Simulation summary

When orthorhombic SrV$_{3}$O$_{9}$ in C222$_{1}$ is calculated with DFT (r2SCAN), the formation energy from the elements is -2.5 eV atom⁻¹. When trigonal RaPb$_{2}$TeSe$_{2}$ in P$\bar{3}$m1 is calculated with r2SCAN+rVV10, the V/N is 34 Å³ per atom. When tetragonal AlTi$_{8}$Sn$_{7}$F$_{48}$ in P4/mmm is calculated with DFT (r2SCAN), the ρ is 2.94 g/cc, the formation energy ΔE$_{cp}$ relative to the most competing phases is 101 meV per atom and the cohesive energy per atom is 4.83 eV atom⁻¹. When an orthorhombic MgIrGe(101) slab in Pnma is calculated with DFT (r2SCAN), the r2SCAN molecular adsorption energy of H$_{2}$O is -1.13 eV. We ran r2SCAN, with faces that a learned potential relaxed and DFT didn't on Sc3Ni8Si4 in Fm-3m and found that its formation energy of a 5 nm nanoparticle from MLIP-relaxed slabs (no DFT relaxation) is -0.515 eV atom⁻¹. When triclinic Mn$_{2}$InSbO$_{6}$ in P1 is calculated with r2SCAN+U, the bulk elastic modulus is 142 GPa. We ran DFT (r2SCAN) on hexagonal MgWN$_{2}$ in P$\bar{6}$m2 and found that its formation energy from the elements is -1.0 eV atom⁻¹. When cubic Li$_{2}$CuSb in F$\bar{4}$3m is calculated with hybrid DFT (HSE06), the calculated minimum direct band gap is 1.79 eV and the ρ is 5.24 g/cc. When cubic IrAlGe in F$\bar{4}$3m is calculated with DFT (r2SCAN), the V/N is 17 Å³ per atom. We ran hybrid DFT (HSE06) on Mg2Sc2Sn2O9 in Pbcn and found that its formation energy from the elements is -2.6 eV atom⁻¹. We ran hybrid DFT (HSE06) on rhombohedral LiMg$_{2}$AlTeSe$_{3}$ in R$\bar{3}$m and found that its calculated minimum direct band gap is 2.26 eV. When a cubic IrPdGa$_{2}$(221) slab in Fm$\bar{3}$m is calculated with DFT (r2SCAN), the work function is 4.6 eV. When orthorhombic nickel(II) tellurite (NiTeO$_{3}$) in Pnma is calculated with r2SCAN+U, the magnetic moment per atom is 0.0 μB per atom. When Nd3SbTe3 in P213 is calculated with r2SCAN+rVV10, the bulk elastic modulus is 59 GPa. When a monoclinic Pt$_{2}$Zn(112) slab in P2/m is calculated with DFT (r2SCAN), the surface energy is 1.6 J m⁻². We ran DFT (r2SCAN) on cubic LiScPd$_{2}$ in Fm$\bar{3}$m and found that its V/N is 16 Å³ per atom.